According to DFT-HSE06, the (100) surface of Cs3CdCl5 in I4/mcm (ending in CsCl2 over CsCdCl, from the bulk band edges) has an electron affinity of 1.65 eV.

According to DFT-HSE06, In2 Mg3 Se6(11-20) in R3, #146 (MgSe-terminated, with Mg2Se2 beneath, from the bulk band edges) has an electron affinity of 4.19 eV.

At the DFT-r2SCAN level, the (001) surface of La2Si3O9 in C2/m (ending in half a plane of O over 2 O and Si, from the bulk band edges) shows an electron affinity of 1.78 eV.

At the DFT-r2SCAN level, Mo2 O9 Zn3(100) in P21/m, #11 (terminated by 2 O, with O, Zn and Mo beneath, from the bulk band edges) shows an electron affinity of 3.96 eV.